(NH2 + H)/Si(100)-(2×1) (one pair on each dimer, every NH2 on the same side of the row), etch step (*Si)2(*SiH)Si(NH2) + HF(g) → (*Si)2SiF(NH2) + *SiH2 (HF breaking the Si-Si dimer bond), simulation cell of 1.18 nm² by HSE06-D3(BJ)//r2SCAN+rVV10 with a ωB97M-V cluster correction (remark: not checked against measurements) -> binding energy of the reactant to the surface (negative if bound) -0.69 eV, reaction energy from separated reactants to product -1.63 eV